DFT results

Sr<sub>5</sub>Ag<sub>2</sub>In [Fmmm], Sr-site La (9-fold site), 1 out of 20; rMS-RPBEl (remark: doubtful: it includes the strain energy of another functional's geometry); substitution energy 0.31 eV
BaCa<sub>4</sub>Zn [P4/mmm], (110) surface, t<sub>film</sub> = 8.1 Å; r2SCAN+SOC; work function 2.66 eV